First-principles data

Formula, Symmetry, Theory, Result
cubic Sr, #229, LDA, density of states within about 0.2 eV of the Fermi energy 1.023 states/eV per atom; average v_F 3.163 10⁵ m/s
monoclinic Ni₃Au₃Sn₂, #6, PBEsol, density of states within about 0.2 eV of the Fermi energy 0.556 states/eV per atom